Simulation summary

With DFT-r2SCAN, we obtain for Mn2Fe (space group I4/mmm, No. 139) a calculated energy band gap of 0.00 eV.
With DFT-r2SCAN, we obtain for Y3NiAlS7 (space group P6_3, No. 173) a mass density of 3.92 g/cc, a ΔE vs. competing phases of 4 meV/atom and a cohesive energy (E_coh) of 5.29 eV per atom.
Calculations on Ba2La2CoTe2O12 (space group R-3, No. 148) with DFT-HSE06 yield a calculated energy band gap of 3.94 eV.
Calculations on the Fe5Co6Ge (001) surface (space group Immm, No. 71) with DFT-r2SCAN yield an E_surf of 2.24 J m-2.